DFT results

B2 PdCu (Pm-3m), Ti substituting for Pd, 1 in 16 / r2SCAN+D3(BJ) / substitution energy -1.1 eV